crystal, system, theory, remark, "transition-state energy relative to that on the clean surface, both referenced to the gas phase [eV]"
the reaction RhCl3* + Si* → RhCl2* + SiCl* on Rh(111) precovered with 9.9 Si per nm², 1.01 nm² cell, r2SCAN+rVV10//rev-vdW-DF2, the same calculation in rev-vdW-DF2 missed its lab check on clean surfaces' barriers; the slab's lower magnetic state isn't used; the clean surface's value is doubtful, -0.62
the reaction Ru(Me-amd)2(CO)2* → Ru(Me-amd)(CO)2* + Me-amd* on Ru(0001) precovered with 3.8 NH per nm², "1.59 nm² cell, Me-amd: N,N'-dimethylacetamidinate", rev-vdW-DF2, "this method missed its lab check on clean surfaces' barriers; the barrier may be far too high, as the path may not begin at the reactant's lowest pose; the clean surface was searched harder than the layer; DFT didn't follow the whole path", 1.24